Calculated properties

| Compound | Space group | System | Theory | Remark | Static dielectric constant | measured |
|---|---|---|---|---|---|---|
| orthorhombic Bi$_{2}$SiO$_{5}$ | Cmc2$_{1}$ | - | r2SCAN | - | 34.6 | static permittivity = 30 (orthorhombic) |
| Ba$_{2}$ZrPdO$_{6}$ | Fm$\bar{3}$m | - | PBEsol | doubtful | 23.7 | - |
| NaAgF$_{2}$ | P6$_{3}$/mmc | - | r2SCAN | - | 7.4 | - |
| RbBa2TaO5 | Immm | on the lattice of RbSr2TaO5 | r2SCAN | - | 25.5 | - |
| YAgSe$_{2}$ | P2/m | with the lattice vectors of YAgS$_{2}$ | r2SCAN | - | 13.6 | - |
| YAsO$_{3}$ | R3m | - | r²SCAN+D3(BJ)-ATM | - | 7.0 | - |
| Sn$_{2}$CN$_{4}$ | Aea2 | uniaxial ε_[001] = +2.4%, ε$_{⊥}$ = 0 | PBEsol | - | 11.9 | - |
| CsO | Cmce | under uniaxial strain of +1.5% in the [010] direction | PBEsol | - | 9.6 | - |
| SiC$_{3}$O$_{8}$ | C2 | - | PBEsol | - | 6.6 | - |
| BaYAgSTeSe | Cmc2$_{1}$ | - | r2SCAN | - | 16.4 | - |
| ordered Mg$_{0.5}$Cd$_{0.25}$Zn$_{0.25}$O | Amm2 | - | PBEsol | doubtful | 8.2 | - |
| Ra2AsI | R-3m | -2% uniaxial strain along [11-20] | r2SCAN | - | 11.8 | - |
| CaO$_{3}$ | Aea2 | (001) in-plane biaxial strain of +0.5% | r2SCAN | - | 8.9 | - |
| CsMg4Bi3 | P4/mmm | - | r2SCAN | doubtful | 14.6 | - |
| Na$_{2}$CN$_{2}$ | C2/m | - | GAM | - | 6.7 | - |
| LiHgBiF$_{6}$ | P3 | under uniaxial strain of -0.5% in the [0001] direction | r2SCAN | - | 33.2 | - |
| Cs$_{2}$CaCl$_{2}$I$_{2}$ | I4/mmm | under uniaxial strain of +1.5% in the [100] direction | PBEsol | - | 6.9 | - |
| Ca$_{2}$SeF$_{2}$ | I4/mmm | - | r2SCAN | - | 14.4 | - |
| ordered AlP$_{0.25}$As$_{0.25}$Sb$_{0.5}$ | I$\bar{4}$ | - | PBEsol | doubtful | 12.5 | - |
| Ga$_{2}$Al$_{2}$BN$_{5}$ | Imm2 | - | PBEsol | - | 14.7 | - |
| ZnAl$_{2}$SeTe$_{3}$ | P1 | - | r2SCAN | - | 9.4 | - |
| ordered Ta$_{0.25}$Nb$_{0.75}$CoGe | P$\bar{4}$3m | - | LDA | - | 31.9 | - |
| KNa2ZnH5 | Immm | - | r²SCAN+D4 | - | 13.1 | - |
| SrGa$_{2}$O$_{4}$ | P2$_{1}$ | - | r²SCAN+D3(BJ) | - | 9.2 | SrGa2O4 (phase not stated): static permittivity = 9.2 (ceramic, at microwave frequency, sintered at 1275 C) |